Task: estimate the LDA result for Ga<sub>2</sub>LiNaSe<sub>4</sub> (space group No. 82).
Answer: calculated E<sub>g</sub> 2.01 eV

Task: estimate the HSE06 result for Sc<sub>3</sub>As<sub>2</sub> (space group No. 166) (remark: without LO-TO splitting).
Answer: ω<sub>max</sub>(Γ) 349 cm⁻¹

Task: estimate the PBEsol result for Zn<sub>3</sub>Cd<sub>3</sub>MgTe<sub>7</sub> (space group No. 160).
Answer: conduction-band effective mass 0.08 mₑ

In experiments on PbSe (rocksalt, Fm-3m) at ambient pressure, the band gap is 0.26 eV (direct).
Q: What does HISS+SOC give for PbSe (lead selenide) (space group No. 11) (at 1.5 GPa)?
A: The calculated E<sub>g</sub> is 0.74 eV.

Task: estimate the r²SCAN result for ordered AlAs<sub>0.25</sub>Sb<sub>0.75</sub> (space group No. 25).
Answer: conduction-band effective mass 0.22 mₑ

Task: estimate the MACE-MPA-0 (machine-learned potential) result for cubic NbBaO<sub>3</sub> (remark: without LO-TO splitting).
Answer: ω<sub>max</sub>(Γ) 447 cm⁻¹

Q: What does PBEsol give for ZnCsSb (space group No. 187)?
A: The bulk modulus B is 27 GPa.

Task: estimate the r2SCAN-L result for Al<sub>2</sub>Ru (space group No. 139).
Answer: heat of formation -0.70 eV per atom

Task: estimate the r²SCAN result for Mg<sub>2</sub>NaRbP<sub>2</sub> (space group No. 99).
Answer: average volume per atom 25.2 Å³ per atom

Q: What does PBEsol give for ScInZn2Rh2O8 (space group C2/m) (remark: doubtful)?
A: The static ε<sub>r</sub> is 14.1.

Q: What does HSE06 give for HfRh2Cu (space group P4/mmm)?
A: The heat of formation is -0.80 eV per atom.

Task: estimate the r²SCAN result for Zn<sub>4</sub>CdS<sub>2</sub>Te<sub>3</sub> (space group No. 160) (-0.8% biaxial strain in the (10-10) plane).
Answer: min. optical phonon freq. at Γ (imag. as negative) 27.75 cm⁻¹